hafnium silicate (I4_1/amd, no. 141), diffusion of interstitial Fe, path: the lowest for long-range travel along one line, charge 0 by HSE06 (remark: not checked against measurements) → migration barrier 0.40 eV, pressure derivative of the migration barrier, dE_m/dP 1.5 Å³
HfC (Fm-3m), Nb migration by the vacancy mechanism, on Hf's site, paired with a vacancy of Hf by optB86b-vdW on r2SCAN geometries (remark: not checked against measurements; activation energies built on it missed their lab check) → migration barrier in all three dimensions 6.15 eV, highest transition-state energy among the impurity hops, referenced to the ground-state impurity–vacancy complex 6.15 eV
diffusion of the pair of substitutional In and a vacancy on Al sites along the Σ5 (210)[001] symmetric tilt grain boundary in L12 Al3Sc by RPBE (remark: not checked against measurements) → migration activation energy E_a,m parallel to [001] 0.97 eV, migration activation energy E_a,m parallel to [1-20] 1.00 eV, excess migration barrier over bulk for the easiest direction -0.01 eV, migration barrier in the easiest direction minus the bulk's, plus the segregation energy -1.18 eV
diffusion of the interstitial N along the coincidence interface of C54 TiSi2(001) with N-terminated wurtzite AlN(000-1), 0.1° twist, 4:9 matching of 2D unit cells, 2.5% and 1.9% strain on the AlN side, axes a, b, c in order of increasing length by r²SCAN (remark: this method missed its lab check; an idealized interface) → migration activation energy E_a,m parallel to [110] 1.72 eV, in-plane diffusion barrier normal to [110] 1.72 eV, excess migration barrier over bulk for the easiest direction 0.79 eV, migration barrier in the easiest direction minus the bulk's, plus the segregation energy -1.37 eV